| Crystal | Symmetry | Method | Remark | B_0 [GPa] |
|---|---|---|---|---|
| La3V2O7 | I4/mmm | CHGNet 0.3.0 (machine-learned potential) | not the ground state | 141 |